Calculated properties

We ran PBEsol on Zn4S2SeTe (Pm) (-1.6% uniaxial strain along [100]) and found that its frequency of the lowest Γ-point optical mode (negative values denote imaginary frequencies) is 44.36 cm⁻¹. We ran r2SCAN on BaBi₂O₄ (Cmcm) and found that its frequency of the lowest Γ-point optical mode (negative values denote imaginary frequencies) is -146.5 cm⁻¹. When ordered BCl₁.₅I₁.₅ (P-6) (external pressure of 1.5 GPa) is calculated with r²SCAN+D3(BJ), the frequency of the lowest Γ-point optical mode (negative values denote imaginary frequencies) is 42.67 cm⁻¹. When Al₂AsGaN₂ (Cm) is calculated with PET-MAD-S 1.6 (machine-learned potential), the frequency of the lowest Γ-point optical mode (negative values denote imaginary frequencies) is 141.8 cm⁻¹.